Simulation summary

1. Zr2TiS3Se3 (space group R3): HSE06+D3 unit-cell edge length a 6.297 Å, c 18.34 Å, density 4.457 g/cm3, average distance from each atom to its closest neighbor 2.503 Å, minimum first-shell distance around S 2.447 Å, largest S–ligand distance in the first coordination shell 2.535 Å